DFT results

RPBE ΔSCF on r2SCAN+rVV10 geometries gives a surface Pt atom (bonded to 9 Pt, and to C of the adsorbate; 0.2 Å above the adsorbate-free surface's top heavy atom; one of 3 alike) beside intact adsorbed Mo(CO)6 on bare Pt(111) surface (at a coverage of 0.94/nm²) (remark: its lab check passed, but had no case like this; at best metastable, as a reacted form is lower) a Pt 4f7/2 BE (vs. EF, one-point calibration to experiment) of 71.75 eV and a Pt 4f7/2 core-level shift with respect to the substrate line of 0.68 eV.
PBEsol ΔSCF on r2SCAN+rVV10 geometries gives a Pt atom (in a molecule with no bond to the surface; bonded to 8 C) of intact adsorbed Pt(MeCp)Me3 on clean NiAl(110) slab (at a coverage of 1.08/nm²) (remark: its lab check passed, but had no case like this; its calibration, in a metal, may not carry over; a charge-transfer final state, so the main line may lie higher; less sure for a transition metal in a compound) a Pt 4f7/2 BE (vs. EF, one-point calibration to experiment) of 73.18 eV.
PBEsol ΔSCF on r2SCAN+rVV10 geometries predicts that a Pt atom (in C8H13Pt; bonded to 3 C, and to 4 Ta of the surface) of reacted Pt(MeCp)Me3 (split into C8H13Pt (on Ta) and CH3 (on Ta)) on bare Ta(110) surface (at a coverage of 0.81/nm²) (remark: its lab check passed, but had no case like this; its calibration, in a metal, may not carry over; other products may be lower; less sure for a transition metal in a compound) has a Pt 4f7/2 BE (vs. EF, one-point calibration to experiment) of 72.23 eV.